Simulation summary

Ge₂O₃(TeO₃) (#157) by r2SCAN -> formation energy from the elements -1.46 eV atom⁻¹
LiMg2NiO4 (C2/m) by r2SCAN+U -> bulk modulus B_0 155 GPa
InSe (20-1) surface (#12) by r2SCAN+rVV10 -> surface formation energy 0.30 J m⁻²
ZrMnGe (Pnma) by r2SCAN -> mass density 7.10 g cm⁻³, decomposition energy (negative if stable) 6 meV atom⁻¹, cohesive energy of the solid 4.97 eV atom⁻¹, D(E_F) 0.26 per eV per atom
Cu₂Mo₂O₅ (#10) by r2SCAN -> magnetization M 0.00 μB per atom
SrCaRuH₆ (#216) by r2SCANh -> computed smallest direct band-gap energy E_g,dir 3.54 eV, mass density 3.86 g cm⁻³, decomposition energy (negative if stable) 12 meV atom⁻¹
SrGePN₃ (#62) by r2SCAN -> mass density 4.27 g cm⁻³, decomposition energy (negative if stable) 90 meV atom⁻¹, cohesive energy of the solid 4.69 eV atom⁻¹, D(E_F) 0.02 per eV per atom
Sn₂(PO₄)F (#2) by r2SCAN+rVV10 -> mass density 4.59 g cm⁻³, decomposition energy (negative if stable) 10 meV atom⁻¹, cohesive energy of the solid 4.95 eV atom⁻¹
Cr₂Mn₃ (102) surface (#139) by r2SCAN+rVV10 -> E_vac − E_F 3.87 eV
V₄ZnSi₃ (#140) by r2SCAN -> volume per atom 13.1 Å³ per atom
CrMn₂Co₃B₃ (311) surface (#51) by r2SCAN -> surface formation energy 2.74 J m⁻²
Mg₂VSe₄F (#6) by r2SCAN+rVV10 -> mass density 4.61 g cm⁻³, decomposition energy (negative if stable) 118 meV atom⁻¹, cohesive energy of the solid 4.02 eV atom⁻¹, D(E_F) 0.18 per eV per atom
ScMoSbO₆ (#4) by r2SCAN+rVV10 -> mass density 5.88 g cm⁻³, decomposition energy (negative if stable) 25 meV atom⁻¹, cohesive energy of the solid 5.79 eV atom⁻¹, D(E_F) 0.07 per eV per atom
Pr2Cd3Sb4 (P3m1) by r2SCAN+rVV10 -> volume per atom 31.1 Å³ per atom
Nb₃Mn₃BeSi₂ (#189) by r2SCAN -> max. atomic moment 3.13 Bohr magnetons, saturation magnetization 0.74 T, magnitude of the spin polarization at the Fermi level 46 %, min(E_non-FM) − E_FM 39 meV per magnetic atom
zinc-blende HgSe (F-43m) by G₀W₀@HSE06 with spin-orbit coupling -> signed inversion gap at the G0W0 level (negative when bands are inverted) -0.32 eV, classification margin from one-shot GW 0.32 eV